Simulation summary

formula & space group & functional & result \\
\hline
Ra$_{7}$O$_{4}$I$_{6}$ & C2/m & HSE06 & calculated lowest direct bandgap 2.87 eV \\
CoZnGe & Cmce & r²SCAN & shear modulus G 24 GPa; modulus of elasticity 66 GPa \\
chromium(II) hydride (CrH$_{2}$) & I4/mmm & r²SCAN & ΔE$_{f}$ 0.00 eV/atom \\
Ra2P2PoS5 & P-1 & r2SCAN+D4 & V/N 29.1 Å^3/atom \\